DFT results

Crystal  System  Theory  Remark  Result
H interstitial defect in amorphous InGaZnO4, cooling rate = 270 K/ps  S5 (168-atom structural model)  HSE06 (relaxed in HSE06)  a learned potential made the glass; not checked against measurements; the RPA puts such levels lower in energy  transition level below conduction band (+1/-1, between each charge's most stable site, counting only the hydride at -1) -0.59 eV; transition level below conduction band (+1/-1, between each charge's most stable site) 0.07 eV
amorphous SiO2 with 4.1 OH/nm²  RuO4 adsorbed on a full inhibitor layer of trimethoxy(propyl)silane (bound by Si(nPr)(OMe)3 + H* → SiC5H13O2* + CH4O; 2.8 per nm²), 10 Pa gas pressure, 1.45 nm² cell  transition-state theory on r²SCAN+rVV10  not checked against measurements; one patch of a glass that a learned potential made; the slab has a lower form; with estimated vibrations  log10 of the equilibrium fractional coverage by the intact molecule, ignoring reactions (250 °C) -8.6